First-principles data

formula & case & functional & remark & Mo 3d5/2 core-level binding energy (CLBE, Fermi-level reference, aligned to one measured peak) [eV] & Mo 3d5/2 BE shift from the substrate signal [eV] & Mo 3d5/2 BE shift from the substrate line (initial-state part only) [eV] & final-state component of the Mo 3d5/2 CLS (referenced to the substrate line) [eV] \\
\hline
clean Mo(110) surface & surface Mo atom (bonded to 10 Mo, and to N of the adsorbate; 0.1 Å above the adsorbate-free surface's top heavy atom; one of 2 alike) beside intact adsorbed SiMe2(NMe2)2, coverage 0.89 × 10¹⁴ cm⁻² & r2SCAN ΔSCF on r2SCAN+rVV10 geometries & its lab check passed, but had no case like this; at best metastable, as a reacted form is lower & 227.79 & -0.11 & 0.04 & -0.15 \\